Computed values

Within OFR2, Al incorporated on the Hg sublattice (Al$_{\mathrm{Hg}}$) in HgO$_{4}$W (space group C2/c) (substituted fraction x = 1/4) (remark: doubtful: it includes the strain energy of another functional's geometry) is found to have a substitution energy of -3.9 eV. Au incorporated on the Pt sublattice (Au$_{\mathrm{Pt}}$) in Al$_{3}$CoNiPt (space group P4/mmm) (substituted fraction x = 1/8) was studied in PET-OMAD-S (machine-learned potential), where its substitution energy equals 1.3 eV. Within SevenNet-0 (machine-learned potential), Cr incorporated on the Mg sublattice (Cr$_{\mathrm{Mg}}$) in alpha-Mg$_{3}$N$_{2}$ (substituted fraction x = 1/24) is found to have a substitution energy of 0.8 eV. Within MS1, Li substituting for Ga in Ca3Ir2Ga (space group R-3c) (1 in 4) (remark: doubtful: it includes the strain energy of another functional's geometry) is found to have a substitution energy of 1.9 eV. Ga substituting for Sn in Ba2ZrSnO6 (space group Fm-3m) (1 in 4) was studied in DFT (PBEsol) (remark: doubtful: it includes the strain energy of another functional's geometry), where its substitution energy equals 1.1 eV. Within TM, Al substituting for Ni in NbNi2Si2 (space group I4/mmm) (1 in 10) (remark: doubtful: it includes the strain energy of another functional's geometry) is found to have a substitution energy of 1.0 eV. Within DFT (r2SCAN), Mg substituting for Cd (site 2 of 2) in Cd3Hg2Se5 (space group Cm) (1 in 9) is found to have a substitution energy of -1.4 eV. Pt substituting for Si in alpha-cristobalite SiO2 (space group P41212) (1 in 8) was studied in DFT (r2SCAN) (remark: doubtful: two programs disagree under PBEsol), where its substitution energy equals 10.1 eV. Within DFT (PBEsol), Hg substituting for Al in Ti3Al (space group Pm-3n) (1 in 8) is found to have a substitution energy of 0.0 eV. Br incorporated on the S sublattice (Br$_{\mathrm{S}}$) (site 1 of 3) in HfS$_{3}$SeSn (space group Imm2) (substituted fraction x = 1/12) was studied in SCAN (remark: doubtful: it includes the strain energy of another functional's geometry), where its substitution energy equals -0.6 eV. Within SevenNet-l3i5 (machine-learned potential), Zn incorporated on the Ge sublattice (Zn$_{\mathrm{Ge}}$) (6-fold site) in CaGe$_{2}$O$_{5}$ (space group Pbam) (substituted fraction x = 1/8) is found to have a substitution energy of 4.2 eV. Within DFT (PBEsol), Hf incorporated on the Ti sublattice (Hf$_{\mathrm{Ti}}$) (site 2 of 3) in MgNi$_{6}$Ti$_{5}$ (space group C2/m) (substituted fraction x = 1/10) is found to have a substitution energy of 0.0 eV. Within DFT (PBEsol), Ni substituting for Ag in hcp Ag (space group P63/mmc) (1 in 36) (remark: doubtful) is found to have a substitution energy of 0.9 eV. I substituting for Se (site 1 of 2) in Mo2SeTe3 (space group P1) (1 in 4) was studied in r2SCAN+rVV10, where its substitution energy equals 1.3 eV. Within MACE-MPA-0+D3(BJ) (machine-learned potential), Mg incorporated on the Na sublattice (Mg$_{\mathrm{Na}}$) in F$_{2}$HNa (space group Pnnm) (substituted fraction x = 1/8) is found to have a substitution energy of -0.8 eV. Within DFT (PBEsol), Ge incorporated on the O sublattice (Ge$_{\mathrm{O}}$) (1-fold site) in α-O$_{5}$V$_{2}$ (substituted fraction x = 1/20) (remark: doubtful) is found to have a substitution energy of 2.4 eV. Y substituting for Au in A15 V3Au (space group Pm-3n) (1 in 8) was studied in DFT-LDA (remark: doubtful: it includes the strain energy of another functional's geometry), where its substitution energy equals 2.8 eV. Ca incorporated on the Sr sublattice (Ca$_{\mathrm{Sr}}$) (15-fold site) in PtSn$_{3}$Sr$_{3}$ (space group P$\bar{1}$) (substituted fraction x = 1/12) was studied in hybrid DFT (HSE06), where its substitution energy equals 0.0 eV. Te substituting for S in La8P3NS3 (space group R-3m) (1 in 6) was studied in MACE-MPA-0 (machine-learned potential), where its substitution energy equals 1.6 eV. Al incorporated on the Ge sublattice (Al$_{\mathrm{Ge}}$) (site 1 of 3) in CuGe$_{4}$Ir$_{3}$Sr$_{2}$ (space group C222) (substituted fraction x = 1/12) was studied in AM05 (remark: doubtful: it includes the strain energy of another functional's geometry), where its substitution energy equals -0.3 eV. B incorporated on the Te sublattice (B$_{\mathrm{Te}}$) in Nb$_{5}$Te$_{4}$ (space group I4/m) (substituted fraction x = 1/12) was studied in hybrid DFT (HSE06), where its substitution energy equals 1.3 eV. Within OFR2, Ir substituting for In (6-fold site) in Pt2In3 (space group P-3m1) (1 in 18) (remark: doubtful: it includes the strain energy of another functional's geometry) is found to have a substitution energy of 2.2 eV. Ta incorporated on the Zn sublattice (Ta$_{\mathrm{Zn}}$) in kesterite Cu$_{2}$S$_{4}$SnZn (substituted fraction x = 1/5) was studied in MACE-MPA-0 (machine-learned potential), where its substitution energy equals 0.9 eV. Re incorporated on the Ta sublattice (Re$_{\mathrm{Ta}}$) in Co$_{2}$Ta (space group Fd$\bar{3}$m) (substituted fraction x = 1/8) was studied in DFT (PBEsol), where its substitution energy equals 0.6 eV.